{"formula": "Ca2CuAuO4", "sg": "P4/mmm", "xc": "HISS", "remark": "without LO-TO splitting", "highest zone-center phonon frequency [cm-1]": 853}
{"formula": "In2Ga2PAs3", "sg": "P3m1", "case": "+3.6% uniaxial strain along [0001], other dimensions held", "xc": "r²SCAN", "lowest optical phonon at the zone centre (negative if imaginary) [cm⁻¹]": 41.55}
{"formula": "BiMgRbBr6", "sg": "P312", "xc": "HSE", "computed band gap [eV]": 4.33}
{"formula": "InAl7Pd4", "sg": "P-43m", "xc": "TPSS", "remark": "doubtful: it includes the strain energy of another functional's geometry", "energy of mixing from PdAl2 and PdIn2 in the Fm-3m structure [meV/atom]": 22.34}
{"formula": "Al3N2P", "sg": "Imm2", "case": "biaxial ε_∥ = +1.6%, (001) plane", "xc": "HSE", "computed band gap [eV]": 0.64}
{"formula": "SnCd2GeP4", "sg": "I-4", "case": "biaxial ε_∥ = +3.6%, (100) plane", "xc": "HSE", "computed smallest direct gap [eV]": 1.037, "energy relative to the unstrained cell [meV/atom]": 18.18, "mean in-plane stress, positive in tension [GPa]": 3.268}
{"formula": "CdAgPO4", "sg": "I-4", "xc": "GGA-PBEsol", "static dielectric constant": 8.1}
{"formula": "PbNaTeF", "sg": "P4/nmm", "case": "at 6 gigapascals", "xc": "PET-OMat-S+D3(BJ) (machine-learned potential)", "volume [Å³/atom]": 21.4}